Within PBE, SnC2O6 [C222] is found to have a density of 3.567 g/cm^3, a mean distance to the closest neighbouring atom of 1.450 Å, a unit-cell edge length a of 4.469 Å, a unit-cell edge length b of 8.965 Å, a lattice parameter c of 5.548 Å and a mean distance d_avg of the 4 nearest atoms from the C site of 1.401 Å.
Within r2SCAN, CuAu-ordered GaInSb2 (+3.6% [100]/[001] shear strain) (remark: without LO-TO splitting) is found to have a top zone-centre optical mode of 206 cm⁻¹.
A sheet of SnSe (+2% biaxial strain in its plane) was studied in revPBE, where its IP equals 4.7 eV.
Within PET-OMat-S (machine-learned potential), strontium lanthanum gallate [I4mm] ((110) in-plane biaxial strain of +1.5%) is found to have a ΔE vs. the undeformed cell of 4.737 meV per atom and a mean in-plane normal stress in the tension-positive convention of 3.575 GPa.
Within PW91, a nanosheet of zirconium nitride bromide is found to have a conduction band minimum below the vacuum level of 4.6 eV.
Os2In2O7 [Fd-3m] was studied in SCAN, where its density of states N(E) averaged over approximately EF ± 0.4 eV equals 0.228 states/eV per atom, its spin polarization near EF equals -85.55 % and its largest on-site spin moment equals 1.581 μB.
In3Lu [Pm-3m] was studied in rev-vdW-DF2 (remark: doubtful), where its mean magnitude of the group velocity on the Fermi surface equals 7.521 10⁵ m/s.
CuIn2Al3O8 [Cm] was studied in PBEsol, where its magnetic moment per atom equals 0.0 μB/atom.